DFT results

When rhombohedral Cs$_{4}$ZnP$_{2}$ (space group #166) (+1.6% biaxial strain in the (0001) plane) is calculated with GGA-PBEsol, the min. optical phonon freq. at Γ (imag. as negative) is 30.37 cm-1.